Relaxed structures from a DFT study of HCN adsorbed on Al/Ir-terminated IrAl(110) precovered with 15.6 Al per nm²

They can include metastable forms and reference structures, such as a clean host or a free molecule. Learned potentials proposed many of the starting structures, and made any amorphous part.

A slab (Al48CHIr32N), relaxed in rev-vdW-DF2 with the first 32 atoms held:
83
Lattice="10.4141 0 0 -3.4714 9.8185 0 0 0 25" pbc="T T F"
Ir 0.868 1.227 6
Al 3.471 1.227 6
Ir 6.075 1.227 6
Al 8.678 1.227 6
Al 0 3.682 6
Ir 2.603 3.682 6
Al 5.207 3.682 6
Ir 7.81 3.682 6
Ir -0.868 6.136 6
Al 1.736 6.136 6
Ir 4.339 6.136 6
Al 6.943 6.136 6
Al -1.736 8.591 6
Ir 0.868 8.591 6
Al 3.471 8.591 6
Ir 6.075 8.591 6
Al 0 0 8.126
Ir 2.603 0 8.126
Al 5.207 0 8.126
Ir 7.81 0 8.126
Ir -0.868 2.455 8.126
Al 1.736 2.455 8.126
Ir 4.339 2.455 8.126
Al 6.943 2.455 8.126
Al -1.736 4.909 8.126
Ir 0.868 4.909 8.126
Al 3.471 4.909 8.126
Ir 6.075 4.909 8.126
Ir -2.603 7.364 8.126
Al 0 7.364 8.126
Ir 2.603 7.364 8.126
Al 5.207 7.364 8.126
Ir 0.868 1.234 10.245
Ir 6.084 1.225 10.241
Ir 2.597 3.68 10.245
Ir 7.817 3.681 10.237
Ir -0.865 6.13 10.237
Ir 0.873 8.583 10.241
Al 3.467 1.23 10.258
Al 8.679 1.237 10.265
Al -0.008 3.687 10.274
Al 5.195 3.681 10.251
Al 1.726 6.133 10.265
Al 6.93 6.146 10.26
Ir 4.331 6.155 10.261
Al -1.739 8.603 10.25
Al 3.471 8.591 10.285
Ir 6.054 8.592 10.261
Al 5.175 0.023 12.305
Al 10.383 0.029 12.315
Al 1.707 2.475 12.349
Al 6.907 2.518 12.34
Al 3.434 4.929 12.315
Al -0.072 7.376 12.34
Ir 6.053 4.909 12.39
Al 8.63 4.943 12.352
Ir -2.61 7.384 12.39
Ir 2.624 0.001 12.456
Ir 7.787 0.047 12.488
Ir 4.345 2.434 12.456
Ir -0.87 2.463 12.477
Ir 0.859 4.909 12.477
Ir 2.551 7.371 12.488
Al 5.143 7.409 12.541
Al 6.746 6.276 14.423
Al 4.668 4.007 14.476
Al -2.222 8.99 14.476
Al 2.949 8.961 14.548
Al 8.117 1.758 14.593
Al 1.048 6.489 14.594
Al 2.855 1.663 14.656
Al -0.665 4.152 14.689
Al 3.568 6.357 14.74
N 5.264 7.323 14.727
Al 5.61 9.245 14.74
Al 5.436 1.576 14.843
Al 0.326 9.078 14.843
Al 0.235 1.687 14.883
Al 1.959 4.125 14.883
Al 7.071 3.945 15.438
Al -1.362 6.745 15.44
C 4.275 8.023 15.692
H 4.478 7.88 16.76

A slab (Al48CHIr32N), relaxed in rev-vdW-DF2 with the first 32 atoms held:
83
Lattice="10.4141 0 0 -3.4714 9.8185 0 0 0 25" pbc="T T F"
Ir 0.868 1.227 6
Al 3.471 1.227 6
Ir 6.075 1.227 6
Al 8.678 1.227 6
Al 0 3.682 6
Ir 2.603 3.682 6
Al 5.207 3.682 6
Ir 7.81 3.682 6
Ir -0.868 6.136 6
Al 1.736 6.136 6
Ir 4.339 6.136 6
Al 6.943 6.136 6
Al -1.736 8.591 6
Ir 0.868 8.591 6
Al 3.471 8.591 6
Ir 6.075 8.591 6
Al 0 0 8.126
Ir 2.603 0 8.126
Al 5.207 0 8.126
Ir 7.81 0 8.126
Ir -0.868 2.455 8.126
Al 1.736 2.455 8.126
Ir 4.339 2.455 8.126
Al 6.943 2.455 8.126
Al -1.736 4.909 8.126
Ir 0.868 4.909 8.126
Al 3.471 4.909 8.126
Ir 6.075 4.909 8.126
Ir -2.603 7.364 8.126
Al 0 7.364 8.126
Ir 2.603 7.364 8.126
Al 5.207 7.364 8.126
Ir 0.874 1.227 10.237
Ir 6.069 1.225 10.245
Ir 2.606 3.676 10.237
Ir 4.344 6.129 10.241
Ir 0.868 8.598 10.245
Ir 6.084 8.589 10.241
Al 3.463 1.233 10.274
Al 8.666 1.226 10.25
Al -0.013 3.691 10.26
Al 5.198 3.679 10.264
Ir 7.803 3.701 10.261
Ir -0.888 6.138 10.261
Al 1.733 6.149 10.25
Al 6.942 6.137 10.284
Al -1.736 8.601 10.264
Al 3.467 8.594 10.258
Al 5.179 0.02 12.349
Al 10.378 0.064 12.34
Al 6.905 2.474 12.315
Al 3.399 4.922 12.34
Al -0.031 7.393 12.314
Al 5.174 7.387 12.305
Al 1.687 2.489 12.352
Ir 9.524 2.454 12.389
Ir 0.861 4.93 12.39
Ir 2.601 0.009 12.477
Ir 4.331 2.454 12.477
Ir 6.022 4.917 12.488
Al 8.614 4.955 12.539
Ir 2.624 7.365 12.456
Ir 7.786 7.411 12.488
Ir 4.345 9.798 12.456
Al -0.201 3.823 14.422
Al 8.141 1.553 14.476
Al 1.249 6.536 14.477
Al 6.419 6.507 14.547
Al 4.52 4.034 14.592
Al -2.297 9.121 14.592
Al 2.811 1.694 14.684
Al 7.039 3.903 14.74
N -1.68 4.871 14.728
Al -1.334 6.79 14.74
Al 2.855 9.026 14.655
Al 3.797 6.622 14.846
Al 5.436 8.94 14.847
Al 5.433 1.67 14.884
Al 0.236 9.049 14.884
Al 0.133 1.493 15.43
Al 2.107 4.286 15.428
C 7.744 5.569 15.693
H 7.947 5.427 16.761

A slab (Al48CHIr32N), relaxed in rev-vdW-DF2 with the first 32 atoms held:
83
Lattice="10.4141 0 0 -3.4714 9.8185 0 0 0 25" pbc="T T F"
Ir 0.868 1.227 6
Al 3.471 1.227 6
Ir 6.075 1.227 6
Al 8.678 1.227 6
Al 0 3.682 6
Ir 2.603 3.682 6
Al 5.207 3.682 6
Ir 7.81 3.682 6
Ir -0.868 6.136 6
Al 1.736 6.136 6
Ir 4.339 6.136 6
Al 6.943 6.136 6
Al -1.736 8.591 6
Ir 0.868 8.591 6
Al 3.471 8.591 6
Ir 6.075 8.591 6
Al 0 0 8.126
Ir 2.603 0 8.126
Al 5.207 0 8.126
Ir 7.81 0 8.126
Ir -0.868 2.455 8.126
Al 1.736 2.455 8.126
Ir 4.339 2.455 8.126
Al 6.943 2.455 8.126
Al -1.736 4.909 8.126
Ir 0.868 4.909 8.126
Al 3.471 4.909 8.126
Ir 6.075 4.909 8.126
Ir -2.603 7.364 8.126
Al 0 7.364 8.126
Ir 2.603 7.364 8.126
Al 5.207 7.364 8.126
Ir 0.871 1.22 10.25
Ir 6.07 1.235 10.244
Ir 2.612 3.679 10.248
Ir 7.809 3.683 10.24
Ir -0.87 6.133 10.233
Ir 4.334 6.145 10.245
Ir 0.86 8.597 10.249
Ir 6.071 8.595 10.249
Al 3.466 1.239 10.282
Al 8.668 1.228 10.271
Al -0.01 3.673 10.257
Al 5.203 3.694 10.268
Al 1.731 6.143 10.268
Al 6.936 6.149 10.264
Al -1.744 8.596 10.265
Al 3.46 8.596 10.28
Al 5.143 0.069 12.326
Al 1.699 2.466 12.337
Al 6.899 2.486 12.342
Al 8.649 4.93 12.326
Al 3.424 4.974 12.337
Al -0.039 7.355 12.312
Al 10.351 0.015 12.355
Ir 0.868 4.867 12.425
Ir 6.086 4.936 12.436
Al 5.145 7.403 12.355
Ir 2.597 0.016 12.497
Ir 7.76 0.002 12.475
Ir 9.527 2.43 12.463
Ir 4.34 2.507 12.51
Ir -2.601 7.388 12.451
Ir 2.56 7.399 12.498
Al 1.127 6.348 14.52
Al 2.938 9.011 14.535
Al 3.001 1.574 14.558
Al 8.142 1.704 14.577
Al -0.581 4.078 14.585
Al 4.663 4.384 14.594
Al 6.33 6.656 14.618
Al 0.036 8.702 14.698
Al -2.433 8.981 14.661
Al 7.233 4.275 14.833
Al -1.517 6.549 14.794
Al 0.294 1.675 14.869
Al 2.002 3.986 14.886
Al 5.617 2.152 14.958
Al 5.412 9.085 15.017
Al 3.65 6.65 15.057
N 1.477 9.486 15.487
C 4.379 0.949 15.9
H 4.14 1.028 16.971

A slab (Al48CHIr32N), relaxed in rev-vdW-DF2 with the first 32 atoms held:
83
Lattice="10.4141 0 0 -3.4714 9.8185 0 0 0 25" pbc="T T F"
Ir 0.868 1.227 6
Al 3.471 1.227 6
Ir 6.075 1.227 6
Al 8.678 1.227 6
Al 0 3.682 6
Ir 2.603 3.682 6
Al 5.207 3.682 6
Ir 7.81 3.682 6
Ir -0.868 6.136 6
Al 1.736 6.136 6
Ir 4.339 6.136 6
Al 6.943 6.136 6
Al -1.736 8.591 6
Ir 0.868 8.591 6
Al 3.471 8.591 6
Ir 6.075 8.591 6
Al 0 0 8.126
Ir 2.603 0 8.126
Al 5.207 0 8.126
Ir 7.81 0 8.126
Ir -0.868 2.455 8.126
Al 1.736 2.455 8.126
Ir 4.339 2.455 8.126
Al 6.943 2.455 8.126
Al -1.736 4.909 8.126
Ir 0.868 4.909 8.126
Al 3.471 4.909 8.126
Ir 6.075 4.909 8.126
Ir -2.603 7.364 8.126
Al 0 7.364 8.126
Ir 2.603 7.364 8.126
Al 5.207 7.364 8.126
Ir 0.861 1.23 10.245
Ir 6.066 1.224 10.235
Ir 2.608 3.679 10.245
Ir 7.804 3.692 10.245
Ir -0.865 6.141 10.236
Ir 0.867 8.592 10.243
Ir 6.071 8.59 10.245
Al 3.462 1.233 10.277
Al 8.669 1.234 10.273
Al -0.01 3.683 10.273
Al 5.197 3.681 10.286
Al 1.739 6.149 10.259
Ir 4.354 6.132 10.252
Al 6.94 6.142 10.271
Al -1.743 8.597 10.269
Al 3.465 8.591 10.271
Al 5.165 0.03 12.344
Al 10.363 0.041 12.345
Al 1.665 2.475 12.341
Al 6.865 2.482 12.295
Al -1.739 4.946 12.327
Al 3.446 4.938 12.33
Al -0.029 7.389 12.335
Ir 2.595 -0.001 12.449
Ir 7.791 0.018 12.445
Ir 0.9 4.913 12.422
Al 5.173 7.403 12.351
Ir 7.801 7.367 12.449
Ir 4.303 2.45 12.503
Ir 9.49 2.466 12.486
Ir 6.078 4.904 12.523
Ir 2.608 7.374 12.474
Al -0.389 4.178 14.529
Al 2.61 1.548 14.648
Al 7.943 1.587 14.55
Al 4.719 4.12 14.56
Al 1.159 6.596 14.611
Al 6.352 6.646 14.648
Al -2.408 9.017 14.607
Al 2.804 8.97 14.618
Al 2.12 4.185 14.844
Al 7.487 4.415 14.778
Al -1.456 6.642 14.791
Al 5.115 1.49 14.941
Al 0.039 1.632 14.929
Al 3.718 6.576 14.874
Al 0.137 9.021 14.887
Al 5.373 9.047 14.867
C 6.883 2.821 15.803
N 5.451 3.055 15.869
H 7.344 2.57 16.775
